Computed values

ordered W₀.₅Mo₀.₅Si₂ (C2/m, monoclinic)
functional: PBE
unit-cell edge length a: 8.513 Å
lattice constant b: 3.226 Å
cell parameter along the c axis: 6.451 Å
volumetric mass density: 7.944 g/cc
average nearest-neighbor distance ⟨d_NN⟩: 2.612 Å
angle β between the conventional lattice vectors a and c: 112.3 deg

ordered Hf₀.₂₅Zr₀.₅Ti₀.₂₅O₂ (P2, monoclinic), S on the O site (site 2 of 4), 1 out of 32
functional: r2SCAN
unit-cell edge length a: 5.579 Å
lattice constant b: 5.589 Å
cell parameter along the c axis: 5.914 Å
mean distance between the dopant and its 3 nearest neighbours: 2.435 Å
relative variation of the volume per atom: 1.110 %

AgCu₅Sn₂ (Pmm2, orthorhombic), Ga on the Sn site (site 1 of 2), with 25% gallium
functional: PBE
unit-cell edge length a: 4.365 Å
lattice constant b: 5.701 Å
cell parameter along the c axis: 4.842 Å
mean distance between the dopant and its 12 nearest neighbours: 2.771 Å
relative variation of the volume per atom: -2.874 %

ordered In₀.₂₅Ga₀.₅Al₀.₂₅Sb (Pm, monoclinic)
functional: PBE
unit-cell edge length a: 7.355 Å
lattice constant b: 4.447 Å
cell parameter along the c axis: 7.746 Å

HfSTe (P3m1, trigonal)
functional: PBE+D3(BJ)
unit-cell edge length a: 3.739 Å
cell parameter along the c axis: 6.237 Å

BTO (Pmm2, orthorhombic), biaxially strained by +1.5% in the (100) plane
functional: PBEsol
unit-cell edge length a: 3.927 Å
lattice constant b: 4.017 Å
cell parameter along the c axis: 4.113 Å

Na4AgCl5 (Immm), I substituting for Cl (site 2 of 3), 1 in 15
functional: PBE
unit-cell edge length a: 4.050 Å
lattice constant b: 5.756 Å
cell parameter along the c axis: 20.21 Å
mean distance between the dopant and its 6 nearest neighbours: 3.060 Å
relative variation of the volume per atom: 3.679 %

AlB2N3 (I-4m2)
functional: PBEsol
unit-cell edge length a: 2.707 Å
cell parameter along the c axis: 11.91 Å
volumetric mass density: 3.447 g/cc
average nearest-neighbor distance ⟨d_NN⟩: 1.645 Å
minimum nearest-neighbour distance: 1.607 Å

tetragonal zinc orthotitanate, Ga on the Zn site (4-fold site), 1 out of 8
functional: PBE
unit-cell edge length a: 6.066 Å
cell parameter along the c axis: 8.501 Å
mean distance between the dopant and its 4 nearest neighbours: 1.908 Å
relative variation of the volume per atom: -0.341 %

SnGe13Si2 (P3m1), In substituting for Ge (site 6 of 13), 2.56% In
functional: PBE
unit-cell edge length a: 4.083 Å
cell parameter along the c axis: 26.95 Å
mean distance between the dopant and its 4 nearest neighbours: 2.618 Å
relative variation of the volume per atom: 0.939 %

ordered W₀.₅Mo₀.₅Se₂ (Pmma, orthorhombic)
functional: PBE+D3(BJ)
unit-cell edge length a: 12.76 Å
lattice constant b: 3.280 Å
cell parameter along the c axis: 5.682 Å

ordered Sn₀.₃₇₅Si₀.₁₂₅Ge₀.₅ (Cm, monoclinic)
functional: PBE
unit-cell edge length a: 15.76 Å
lattice constant b: 4.295 Å
cell parameter along the c axis: 7.431 Å

PbSnNF (Pmm2, orthorhombic)
functional: rev-vdW-DF2
unit-cell edge length a: 3.566 Å
lattice constant b: 4.278 Å
cell parameter along the c axis: 4.967 Å
volumetric mass density: 7.866 g/cc
average nearest-neighbor distance ⟨d_NN⟩: 2.275 Å
average spacing between adjacent layers: 4.967 Å

CSi₅ (P3m1, trigonal), B on the Si site (site 2 of 5), 1 out of 20
functional: PBE
unit-cell edge length a: 3.537 Å
cell parameter along the c axis: 8.924 Å
mean distance between the dopant and its 4 nearest neighbours: 2.007 Å
relative variation of the volume per atom: -4.963 %

Ba2ZrTiO6 (P4mm), Sn substituting for Ti, 1 in 4
functional: PBEsol
unit-cell edge length a: 5.786 Å
cell parameter along the c axis: 4.155 Å
mean distance between the dopant and its 5 nearest neighbours: 2.064 Å
relative variation of the volume per atom: 0.735 %

InGaN2 (Cm), Cd substituting for Ga (site 1 of 3), 16.7% Cd
functional: PBEsol
unit-cell edge length a: 12.54 Å
lattice constant b: 3.379 Å
cell parameter along the c axis: 8.051 Å
mean distance between the dopant and its 4 nearest neighbours: 2.204 Å
relative variation of the volume per atom: 2.785 %